Computed values

| compound | space group | functional | result |
|---|---|---|---|
| BaFeAgP | P4/nmm | DFT (r2SCAN) | mean net atomic charge of Ba from Bader analysis 1.23 e; mean net atomic charge of Fe from Bader analysis 0.50 e; mean net atomic charge of Ag from Bader analysis -0.42 e; mean net atomic charge of P from Bader analysis -1.30 e |
| SrCaSbF2 | I4mm | DFT (r2SCAN) | EFG V$_{zz}$ (F) -1.60 ×10²¹ V/m²; electric field gradient asymmetry η at the fluorine nucleus 0.47 |